First-principles data

[r²SCAN+rVV10] Ge dangling bond back-bonded to three Ge atoms near the Al2O3/Ge(001) interface, 0.6 Å into the Ge from interface 2, the lower (001) face of Ge against Al2O3, total charge 0, reaction: among the atoms of Ge• + HCl, a step that breaks O-Al, Al-Cl, O-H and Al-Cl and forms Ge-Cl, Ge-H and Al-O (remark: one path at one site in one model; not checked against measurements): reaction energy (negative = exothermic) = 2.04 eV
[HSE06] 2H-MoSe2 in P63/mmc, Ca on Mo's site: ZPL for capture of a valence-band hole (initial charge state -2) = 0.96 eV, relaxation energy for hole capture in charge state -2 = 0.03 eV, emission peak energy for radiative hole capture in charge state -2 = 0.94 eV, spectral width of the emission at T = 300 K (h⁺ capture, initial q = -2) = 0.09 eV